Within PBEsol+SOC, Hf2MnIr in P4/mmm (remark: doubtful) is found to have a mean density of states in a window of roughly ±0.2 eV centred on EF of 0.270 states/eV per atom.
Ga₂La₂Zn in C2/m was studied in HISS, where its mean density of states in a window of roughly ±0.2 eV centred on EF equals 0.383 states/eV per atom.
Within optB86b-vdW, a (10-10) slab of CHfNbSn (with a thickness of about 8 Å) is found to have a mean density of states in a window of roughly ±0.2 eV centred on EF of 0.722 states/eV per atom.
Ta₅W₃ in P4/mmm was studied in HSE06, where its mean density of states in a window of roughly ±0.2 eV centred on EF equals 0.726 states/eV per atom.
Within LDA, MnPPd in P4/nmm is found to have a mean density of states in a window of roughly ±0.2 eV centred on EF of 0.502 states/eV per atom, a spin polarization near the Fermi level of -38.86 % and a largest atomic spin magnetic moment of 1.749 μ_B.
the (100) Al₇Ga₅ surface in C2/m (thickness t = 6.6 Å) was studied in vdW-DF-cx (remark: doubtful), where its mean density of states in a window of roughly ±0.2 eV centred on EF equals 0.478 states/eV per atom.
the (100) PtTa₅ surface in C2/m (thickness t = 9.6 Å) was studied in PBEsol (remark: doubtful: the cells may differ in a second way, such as a distortion that only some of them made, so their differences needn't come from the stated change), where its mean density of states in a window of roughly ±0.2 eV centred on EF equals 1.194 states/eV per atom.
Within vdW-DF-cx, the (110) NiScSn surface in F-43m (thickness t = 6.5 Å) is found to have a mean density of states in a window of roughly ±0.2 eV centred on EF of 0.991 states/eV per atom.
Ba3In2Bi4 in C2/m was studied in r2SCAN, where its mean density of states in a window of roughly ±0.2 eV centred on EF equals 0.161 states/eV per atom.
Within r²SCAN+rVV10, the (010) surface of HfCoSi in Pnma (7.6 Å film) is found to have a mean density of states in a window of roughly ±0.2 eV centred on EF of 0.656 states/eV per atom.
The (100) surface of TaCo5 in Cmmm (5.3 Å film) was studied in r²SCAN+rVV10, where its mean density of states in a window of roughly ±0.2 eV centred on EF equals 0.761 states/eV per atom, its spin polarization near the Fermi level equals -30.44 % and its largest atomic spin magnetic moment equals 1.981 μ_B.
the (010) CTiV₂ surface in Cmcm (thickness t = 4.3 Å) was studied in rMS-RPBEl, where its mean density of states in a window of roughly ±0.2 eV centred on EF equals 1.101 states/eV per atom.